Simulation summary

Ti diffusion along the coincidence interface of Ir(111) with Ti-terminated TiN(111), matched at 16:13 surface cells, rotated by 13.9°, TiN strained by 0.8% and 0.8% by DFT (PBEsol) (remark: the same calculation in r2SCAN missed its lab check; an idealized interface; metastable, as the host can rebuild around the defect) → Ti–V pair migration energy along [-101] (Ir sites) 2.67 eV, Ti–V pair migration energy along [1-21] (Ir sites) 2.67 eV